Crystal; Space group; System; Method; Result; measured
monoclinic RbLiZn3O4; Cm; -; r2SCAN shifted to the HSE06 gap; "photon energy at which the direct absorption coefficient reaches 1 μm⁻¹ 3.45 eV; calculated absorption threshold measured from the band-gap energy 0.02 eV; photon energy at which the direct absorption coefficient reaches 10 μm⁻¹ 4.21 eV; α_direct at λ = 589 nm 0.00 per μm; limiting efficiency of a 0.5-micrometre-thick solar cell based on the direct absorption spectrum 1.5 %"; -
tetragonal K2TaF6; P4_2/mnm; -; r2SCAN; "minimum Ta–F interatomic distance 1.98 Å; minimum K–F interatomic distance 2.58 Å"; -
MgSb2O4; P42/mbc; 121Sb Mössbauer spectrum; r2SCAN; "antimony isomer shift referenced to InSb -2.56 mm/s; nuclear quadrupole coupling constant of antimony 16.97 mm/s; electric field gradient V_zz at Sb -38.7 ×10²¹ V/m²; EFG asymmetry parameter η at the Sb site 0.16"; -
orthorhombic yttrium orthovanadate (YVO4); Cmcm; -; r2SCAN; compression modulus 72 GPa; YVO4 (I41/amd): bulk modulus = 138 GPa